Calculated properties

* ZrTi3Mo4Si8 [C2], -0.75% uniaxial strain along [100]: GGA-PBEsol distance from Mo to its farthest first-shell neighbor 2.977 angstrom, avg. transverse strain ε$_{T}$ 0.276 %
* ZrSn$_{3}$S$_{8}$ (zirconium tin sulfide) [R-3m]: HSE06@PBE calculated min. direct gap 1.596 eV